DFT results

When LiTaO3 (R3c) is measured, the smallest direct gap is 4.9 eV (298 K). With QSGW, we obtain for LiNbO3-type lithium metatantalate a theoretical Eg^dir of 6.574 eV.